Computed values

K4CdP2 (R-3m) was studied in the RPA on a reaction (on r²SCAN's orbitals, with some energies from r²SCAN) (remark: with the correction of another form of a product), where its energy given off on taking up O2 by the RPA equals 8.77 eV per molecule.

Within the RPA on a reaction (on r²SCAN's orbitals), orthorhombic magnesium silicon nitride (Pna21) is found to have an energy given off on taking up O2 by the RPA of 7.31 eV per molecule.

PtAsP (P213) was studied in the RPA on a reaction (on r²SCAN's orbitals), where its energy given off on taking up O2 by the RPA equals 5.00 eV per molecule.

AgHg2GaSe4 (I-42m) was studied in the RPA on a reaction (on r²SCAN's orbitals), where its energy given off on taking up O2 by the RPA equals 4.53 eV per molecule.